| compound | method | remark | result |
|---|---|---|---|
| ScSe on Si(110) | r2SCAN with HSE06 band edges | this method failed its lab check | electron barrier 0.68 eV; hole barrier 0.44 eV |
| Ti3Se4(10-10) on a cubic CdSe(110) substrate | r2SCAN+rVV10 | this method failed a lab check: work of separation | work of separation 0.82 J/m² |
| Ge(110)/HfRu interface | r2SCAN meta-GGA | - | interface energy 1.09 J/m² |
| AlAs0.0625P0.9375–Al0.0625Ga0.9375P heterointerface, coherently strained to (001)-oriented AlAs0.0625P0.9375 | HSE06 with spin–orbit coupling | - | electron barrier from the first layer into the second 0.469 eV; hole barrier from the first layer into the second -0.547 eV; calculated first layer's gap 2.207 eV; calculated second layer's gap 2.129 eV |
| Si(110)/PdSi interface, with F segregated at the interface | r2SCAN with HSE06 band edges | this method failed its lab check | electron barrier 0.58 eV; hole barrier 0.54 eV |
| Ru(0001) in contact with rutile-type OsO2(110) | r2SCAN+rVV10 | this method failed its lab check | work of separation 2.79 J/m²; work of adhesion (at most twice the metal's surface energy) 2.79 J/m²; contact angle 98 degrees |
| CrB4(101) on a BaSe(100) substrate | r2SCAN+rVV10 | this method failed a lab check: work of separation | work of separation 0.76 J/m² |
| AlAs(110)/Bi interface | r2SCAN with HSE06 band edges | this method failed a lab check: a barrier's change between two contacts on one III–V crystal; this method failed a lab check: a barrier's change between two nitrides or other such compounds on Si or Ge | electron barrier 1.01 eV; hole barrier 0.98 eV |
| I4/mmm Ca4As2O(001) on P-31m CaSb2O6(10-12) | r2SCAN+rVV10 | - | work of separation 1.57 J/m²; shortest distance across 2.21 Å; interface dipole -0.77 eV |
| Cu3NbSe4(100) on Si(100) | r2SCAN+rVV10 with HSE06 band edges | - | valence offset (film less substrate) -0.69 eV; conduction offset (film less substrate) 0.34 eV |
| YPt3(110) on an AlGaAs2(100) [zincblende (110)] substrate | r2SCAN+rVV10 | this method failed a lab check: work of separation | work of separation 3.20 J/m² |
| Pt(111) in contact with Si3N4(10−10) (β-silicon nitride type) | r2SCAN+rVV10 | this method failed its lab check | work of separation 2.24 J/m²; work of adhesion (at most twice the metal's surface energy) 2.24 J/m²; contact angle 86 degrees |
| CuPd(110) on ZnTiO3(0001) (ilmenite structure) | r2SCAN+rVV10 | this method failed a lab check: a work of adhesion's change between two substrates | work of separation 1.27 J/m²; work of adhesion (at most twice the metal's surface energy) 1.27 J/m²; contact angle 110 degrees |
| Li2CeN2(0001) on a rhombohedral InSe(0001) substrate | r2SCAN+rVV10 | - | work of separation 0.40 J/m²; shortest distance across 2.62 Å; interface dipole -1.66 eV |
| Hf-doped Cu at 600 K | r2SCAN meta-GGA | - | free energy of segregation to grain boundaries -0.857 eV; segregation energy at the deepest site -1.052 eV; volume added per dissolved atom 10.767 Å³ |
| Na(110) in contact with C-terminated antiperovskite-type Ti3AlC(001) | r2SCAN+rVV10 | - | work of separation 1.15 J/m²; work of adhesion (at most twice the metal's surface energy) 0.53 J/m²; contact angle 0 degrees; spacing 2.37 Å |